First-principles data

reaction Mo(CH2CHCH2)Cp(CO)2* → Mo(CH2CHCH2)Cp(CO)* + CO* on Mo(321) precovered with 1.8 CH2CHCH2 per nm², surface cell area 1.67 nm² | rev-vdW-DF2 (remark: the layer rearranges into a higher form than its reference, and a lower one may exist; the search may have missed a lower arrangement of the layer) | length of the breaking Mo-C bond in the transition state: 3.22 Å | magnitude of the TS imaginary frequency with the slab atoms held fixed: 120 1/cm | net Bader charge of the adsorbate at the transition state: -3.13 e | ZPE correction to the forward barrier: 0.00 eV